Calculated properties

At the r²SCAN level, B2K2O13S3 [P1] shows a formation energy per atom of -1.88 eV/atom. According to r2SCAN+U, LiCrGeO4 [Imma] (element: Li) has a mean binding energy of lithium in the compound of 5.11 eV/atom, an average voltage for full Li extraction of 5.11 V, a (V_filled − V_empty)/V_empty for Li insertion of 3.7 %, a ΔE vs. competing phases (all Li extracted) of 235 meV atom⁻¹ and an average deinsertion voltage Vav (100% of Li removed) of 5.11 V. At the PBEsol+DMFT on the frontier bands at 600 K, paramagnetic level, LaNaO6Tc2 [Pmn2_1] (kelvin: 600) shows a frontier-band DMFT gap in the paramagnetic phase of 1.5 eV, a persistent local magnetic moment (frontier-band DMFT) of 2.9 μ_B and an instantaneous m_loc along one axis (DMFT, frontier bands) of 2.9 μ_B. At the DD-r2SCANH with spin-orbit coupling level, AuBrF [Ibam] shows a DD-r2SCANH minimum direct gap minus fundamental gap of 0.07 eV.